DFT results

formula & space group & functional & mean interband ε″ (800–2500 nm) \\
\hline
Y$_{6}$Ge$_{2}$PSe$_{3}$ & C2/m, No. 12 & DFT-r2SCAN & 4.3 \\
TlCuAsSe$_{3}$ & P2$_{1}$/m, No. 11 & r2SCAN+rVV10 & 12 \\
TlSb & C2/m & r2SCAN+rVV10 & 16 \\
YPdCuGa$_{2}$ & I$\bar{4}$m2, No. 119 & DFT-r2SCAN & 32 \\
CaAu$_{5}$Zn$_{2}$ & Immm, No. 71 & DFT-r2SCAN & 46 \\
TiMoGe4 & Cmmm & DFT-r2SCAN & 30 \\
NbRu$_{4}$Ga$_{3}$ & Pmmm, No. 47 & DFT-r2SCAN & 18 \\
LaRh$_{3}$Sb & Cmcm, No. 63 & DFT-r2SCAN & 40 \\
LaZn$_{2}$GaGe & P4/nmm, No. 129 & DFT-r2SCAN & 37 \\
Mn$_{3}$Pd$_{4}$Sn & I4/mmm, No. 139 & DFT-r2SCAN & 40 \\
Pd$_{5}$Zn$_{6}$ & Immm, No. 71 & DFT-r2SCAN & 37 \\
Sc$_{2}$Bi & P4/nmm, No. 129 & DFT-r2SCAN & 19 \\
Ta4Ni9Cu3 & Pmm2 & DFT-r2SCAN & 29 \\
BaSr$_{2}$CaIn$_{4}$ & R$\bar{3}$m, No. 166 & DFT-r2SCAN & 23 \\
TiRh$_{5}$Ga$_{4}$ & P4/mmm, No. 123 & DFT-r2SCAN & 33 \\
NaCrAsO & Pmma, No. 51 & DFT-r2SCAN & 7.3 \\
LaNiRhGe2 & P4/nmm & DFT-r2SCAN & 37 \\
Sr2PdP2 & C2/m & DFT-r2SCAN & 9.1 \\
ZrIrGa$_{4}$ & Cmcm, No. 63 & DFT-r2SCAN & 41 \\
UB2C & R-3m & DFT-r2SCAN & 32 \\
Ba$_{2}$PdP & P2$_{1}$/m, No. 11 & r2SCAN+rVV10 & 9.5 \\
Sr$_{2}$Al$_{7}$Sn & P$\bar{4}$m2, No. 115 & DFT-r2SCAN & 22 \\
Au$_{8}$In$_{2}$Ga & Immm, No. 71 & DFT-r2SCAN & 36 \\
La$_{2}$Ru$_{2}$Si & C2/c, No. 15 & DFT-r2SCAN & 31 \\
Ba$_{4}$In$_{2}$P & I4/mmm, No. 139 & DFT-r2SCAN & 14 \\
ZrIr$_{6}$Zn$_{5}$ & Cmmm, No. 65 & DFT-r2SCAN & 26 \\
Cu2RhSe4 & P2/m & DFT-r2SCAN & 14 \\
TiCr$_{2}$B$_{2}$ & I4/mmm, No. 139 & DFT-r2SCAN & 40 \\
Ta2AlC & R3m & DFT-r2SCAN & 18 \\
Sc$_{3}$Sb$_{2}$Te & P6$_{3}$/mmc, No. 194 & r2SCAN+rVV10 & 16 \\
Ca$_{2}$Au$_{15}$Bi$_{2}$ & R$\bar{3}$m, No. 166 & DFT-r2SCAN & 51 \\
Nb$_{4}$NiInC$_{2}$ & P$\bar{6}$m2, No. 187 & DFT-r2SCAN & 37 \\